YMnCu4 (F-43m, #216), (110) slab | r2SCAN | specific surface energy 1.59 J m-2
Ta5Ir3O (P63/mcm, #193), (10-11) slab | r2SCAN | specific surface energy 2.54 J m-2